Simulation summary

Compound, Symmetry, Method, Result
MoPt2Ge3, Pmc21, r2SCAN meta-GGA, nearest neighbours (Pt–Ge) 2.46 Å; nearest neighbours (Mo–Ge) 2.60 Å
pentalithium gallate, Pbca, r2SCAN meta-GGA, nearest neighbours (Ga–O) 1.84 Å; nearest neighbours (Li–O) 1.89 Å
CaAu5Ge2, Immm, r2SCAN meta-GGA, nearest neighbours (Au–Ge) 2.47 Å; nearest neighbours (Ca–Au) 3.36 Å
K3BiPu3Se8, R-3m, r2SCAN+rVV10, nearest neighbours (Pu–Se) 2.88 Å; nearest neighbours (Bi–Se) 2.96 Å; nearest neighbours (K–Se) 3.29 Å
V4O5F7, P1, r2SCAN+U, nearest neighbours (V–O) 1.63 Å; nearest neighbours (V–F) 1.87 Å
Sr2Pt4GaSb3, P-4m2, r2SCAN meta-GGA, nearest neighbours (Pt–Ga) 2.62 Å; nearest neighbours (Pt–Sb) 2.62 Å; nearest neighbours (Sr–Sb) 3.49 Å
Na2Al2TeS3, C2, r2SCAN+rVV10, nearest neighbours (Al–S) 2.25 Å; nearest neighbours (Al–Te) 2.61 Å; nearest neighbours (Na–S) 2.75 Å
RbZn2In2F7, R32, r2SCAN meta-GGA, nearest neighbours (Zn–F) 1.89 Å; nearest neighbours (In–F) 2.29 Å; nearest neighbours (Rb–F) 2.89 Å
LaRhCuSn2, P4/nmm, r2SCAN meta-GGA, nearest neighbours (Cu–Sn) 2.55 Å; nearest neighbours (Rh–Sn) 2.64 Å; nearest neighbours (La–Sn) 3.38 Å
BaAgAu4In2, R-3m, r2SCAN meta-GGA, nearest neighbours (Au–In) 2.81 Å; nearest neighbours (Ag–Au) 2.84 Å; nearest neighbours (Ba–Au) 3.40 Å
Tl3Cd2NpSe6, C2/m, r2SCAN+rVV10, nearest neighbours (Np–Se) 2.77 Å; nearest neighbours (Cd–Se) 2.83 Å; nearest neighbours (Tl–Se) 3.20 Å
Ti3C2, C2/m, r2SCAN meta-GGA, nearest neighbours (Ti–C) 2.09 Å
C11H11I2N5O4, C2/c, r2SCAN+rVV10, nearest neighbours (C–H) 1.09 Å; nearest neighbours (C–O) 1.22 Å; nearest neighbours (C–N) 1.33 Å; nearest neighbours (N–I) 2.10 Å
Ti4ZnInO2, P-6m2, r2SCAN meta-GGA, nearest neighbours (Ti–O) 2.09 Å; nearest neighbours (Ti–Zn) 2.76 Å; nearest neighbours (Ti–In) 2.94 Å
LaZnAs2, P4/nmm, r2SCAN meta-GGA, nearest neighbours (Zn–As) 2.58 Å; nearest neighbours (As–As) 2.94 Å; nearest neighbours (La–As) 3.05 Å
Sr2Pd4ZnGe3, P-4m2, r2SCAN meta-GGA, nearest neighbours (Pd–Ge) 2.52 Å; nearest neighbours (Pd–Zn) 2.55 Å; nearest neighbours (Sr–Zn) 3.35 Å